DFT results

Crystal  System  Theory  Remark  log10(sr) at 300 °C, with sr the reactive sticking coefficient without blocking by the layer
reaction Pt(CH3)3(Cp)* → Pt(CH2)(CH3)2(Cp)* + H* on Si-terminated PtSi(011) (axes b < a < c) precovered with 2.5 H per nm²  lateral cell area: 1.58 nm²  harmonic transition-state theory on RPBE//rev-vdW-DF2  any barrier to entering the layer is left out; may be too fast, as any rise to the separated fragments isn't counted  -18.5